Computed values

clean Cu(100), surface Cu atom (bonded to 8 Cu, and to 2 C of the adsorbate; 0.1 Å above the adsorbate-free surface's top heavy atom; one of 2 alike) beside intact adsorbed pyridine, coverage 0.99 per nm²; RPBE ΔSCF on r2SCAN+rVV10 geometries (remark: its lab check passed, but had no case like this); copper 2p3/2 electron binding energy below the Fermi level after calibration against a single experimental peak: 932.83 eV; ΔBE(Cu 2p3/2) vs. the substrate peak: 0.02 eV